When PbGaPt2Ca [P4/nmm, #129] is calculated with GGA-PBEsol, the lowest zone-center optical phonon frequency (negative if imaginary) is 35.08 cm⁻¹.